Task: estimate the r2SCAN with HSE06 band edges result for copper in an interstitial position in MgZnO$_2$ in Pmc2$_1$ (chemically ordered alloy) (remark: a lower state may be missing).
Answer: highest stable charge 2 e and lowest stable charge 0.00 e

Q: What does r2SCAN on HSE06 geometries give for Cl on C's site next to N on C's site in 4H-SiC in P63mc (4H polytype, charge -1, spin 1/2, on the hexagonal site of C and the hexagonal site of C, about C1 symmetry, nucleus: C with 4 Si at 1.83 to 1.89 Å, 1.83 Å from the atom with the most spin)?
A: The net spin on the atom (in its Voronoi cell) is 0.031 electrons.

Q: What does optB88-vdW//rev-vdW-DF2 give for the surface step Al(CH$_3$)$_3$* + ZrBr$_4$* → Al(CH$_3$)$_3$Br* + ZrBr$_3$* at the Al-terminated (110) facet of D0_23-type ZrAl$_3$ (remark: the same calculation in rev-vdW-DF2 missed its lab check; close to its periodic image, so may depend on the cell's size)?
A: The activation barrier from the separately adsorbed reactants is 1.48 eV.

Task: estimate the HSE06-D3(BJ) on r2SCAN+rVV10 geometries result for a bilayer of PtSSe (S-Pt-Se from the bottom) on PtSe2 in AbC CaB stacking (sites lettered from the bottom, anions in capitals, strained to a common lattice) (remark: not checked against measurements; sensitive to the layer spacing, which this method didn't relax).
Answer: energy relative to AbC AbC stacking 234.73 meV per unit cell

Q: What does optB88-vdW//rev-vdW-DF2 give for SiH2CH3 adsorbed on Ru/Si-terminated CsCl-type RuSi(110) precovered with 3.1 PF3 per nm² (cell cross-section 0.97 nm^2) (remark: the same calculation in rev-vdW-DF2 missed its lab check on clean surfaces)?
A: The formation energy (against CH4(g), SiH4(g) and H2(g)) is -0.94 eV and the change in adsorption energy from the clean surface (positive if weaker) is 0.11 eV.

Task: estimate the PW6B95-D3(BJ)//ωB97X-D3(BJ) result for the prereaction complex for gas-phase formation of RhH$_3$ and HCl from RhH$_2$Cl and H$_2$ by protonolysis (S = 0) (remark: not checked against measurements).
Answer: enthalpy at 298 K relative to the separated reactants -93.6 kJ/mol

Task: estimate the PBEsol on r2SCAN geometries result for an excess La atom in non-crystalline Ru$_{37}$Ta$_{37}$N$_{26}$ (inserted into the largest voids, then relaxed, average over sites) (remark: the same calculation in r2SCAN missed its lab check; a learned potential made the glass; other atoms move most in some hops; single hops understate the barrier to diffusion).
Answer: barrier of the easiest single hop 2.78 eV and solution energy at the easiest hop's saddle (against bulk La) 2.87 eV

Task: estimate the optB88-vdW//rev-vdW-DF2 result for HI adsorbed on Ru(0001) with a precoverage of 9.8 CO nm⁻² (cell cross-section 1.02 nm^2) (remark: the same calculation in rev-vdW-DF2 missed its lab check on clean surfaces).
Answer: adsorption energy (negative if bound) -0.58 eV

Task: estimate the DFT (r2SCAN) result for Mg in solid solution in ZrC in Fm$\bar{3}$m (Δμ$_i$ ≤ 0 and vacancy E$_f$ ≥ 0 as the only bounds on the rich limits, no limits from other compounds) (remark: this method missed its lab check; this route is in doubt).
Answer: equilibrium activation energy of diffusion by Zr vacancies, from its most stable site (Zr-rich) 10.89 eV and equilibrium activation energy of diffusion by Zr vacancies, from its most stable site (C-rich) 9.75 eV

Q: What does hybrid DFT (HSE06) give for a zinc–magnesium defect pair ($\mathrm{Zn_{Ga}}$–$\mathrm{Mg_{Ga}}$) in beta-Ga$_2$O$_3$ in C2/m (charge -1, spin 1/2, on the Ga site with 4 O at a mean 1.84 Å and the Ga site with 6 O at a mean 2.00 Å, about C1 symmetry, nucleus: Zn with 4 O at 1.89 to 1.99 Å, part of the defect, 1.99 Å from the atom with the most spin) (remark: the isotropic part lacks core polarization)?
A: The principal ⁶⁷Zn hyperfine value (smallest in size) is -11.1 MHz, the principal ⁶⁷Zn hyperfine value (middle in size) is -11.6 MHz and the principal ⁶⁷Zn hyperfine value (largest in size) is -16.0 MHz.

Q: What does BEEF-vdW on rescaled rev-vdW-DF2 geometries give for Ga in place of one Ni atom 1.4 Å below the Al-terminated NiAl(100) surface (remark: the same calculation in rev-vdW-DF2 missed its lab check on pure metals; the clean slab may be magnetic; run without spin, though it may be magnetic; metastable, as the impurity lies over 1 eV lower away from the site)?
A: The substitution energy (Ga taken from gaseous GaH3 minus 3/2 H2, Ni returned to ferromagnetic solid Ni) is 0.46 eV.

Task: estimate the PBEsol ΔSCF on r2SCAN+rVV10 geometries result for a C atom (in C9H17N2Zr; bonded to 3 H and N; one of 3 alike) of the adsorbed product of the step O-H* + ZrCp(NMe2)3 → O-Zr(C5H5)(NMe2)2* + HNMe2 on hydroxylated (001) face of monoclinic-phase HfO$_2$ bearing 7.6 bridging OH groups per square nanometer (adsorbed at a surface density of 0.95 × 10¹⁴ per cm²) (remark: not checked against measurements; the product may have lower forms).
Answer: core-level C 1s binding-energy shift (relative to C bonded to 3 H and N in gaseous ZrCp(NMe2)3) -0.65 eV